Ti₂Au (space group I4/mmm, no. 139) was studied in r²SCAN+rVV10 (remark: doubtful: it includes the strain energy of another functional's geometry), where its formation energy equals -0.4 eV/atom.
Cs₂LiSb (space group Cmcm, no. 63) was studied in DFT-PBEsol, where its formation energy equals -0.5 eV/atom.
Mg2YCu2Ge2 (space group R-3m) was studied in DFT-HSE06 (remark: doubtful: it includes the strain energy of another functional's geometry), where its formation energy equals -0.5 eV/atom.
La2Ni2O5 (space group C2/c) was studied in DFT-HSE06, where its formation energy equals -2.5 eV/atom.
YSc₂S₃ (space group P3̄m1, no. 164) was studied in r²SCAN+SOC (remark: doubtful: it includes the strain energy of another functional's geometry), where its formation energy equals -2.2 eV/atom.
Mn₄Co₈Pb₃Sb (space group Pm3̄m, no. 221) was studied in DFT-r2SCAN, where its formation energy equals 0.1 eV/atom.
Within r²SCAN+SOC, Y₂Pt₆Al (space group C2/m, no. 12) (remark: doubtful: it includes the strain energy of another functional's geometry) is found to have a formation energy of -1.1 eV/atom.
Within DFT (LDA), 1T''-vanadium ditelluride (space group C2/m, no. 12) (remark: doubtful: it includes the strain energy of another functional's geometry) is found to have a formation energy of -0.3 eV/atom.
V₅Mo₄Rh (space group P4/mmm, no. 123) was studied in MS-B86bl (remark: doubtful: it includes the strain energy of another functional's geometry), where its formation energy equals -0.2 eV/atom.
PtAs (space group P6₃/mmc, no. 194) was studied in DFT-r2SCAN, where its formation energy equals -0.3 eV/atom.
TaNi₂Te₂ (space group Pnma, no. 62) was studied in r²SCAN+D3(BJ), where its formation energy equals -0.4 eV/atom.
Within r²SCAN+SOC, HfTiNb4Ga6 (space group C2/m) (remark: doubtful: it includes the strain energy of another functional's geometry) is found to have a formation energy of -0.4 eV/atom.
Within MS-PBEl, Hf₂VTa₆C₆ (space group Immm, no. 71) (remark: doubtful: it includes the strain energy of another functional's geometry) is found to have a formation energy of -0.6 eV/atom.
Within DFT-r2SCAN, W2MoGe2Si4 (space group I4mm) is found to have a formation energy of -0.2 eV/atom.
Within mBEEF, BaP₃ (space group C2/m, no. 12) is found to have a formation energy of -0.8 eV/atom.
V₃Cr₅ (space group P4/mmm, no. 123) was studied in PET-OMat-S (machine-learned potential), where its formation energy equals -0.1 eV/atom.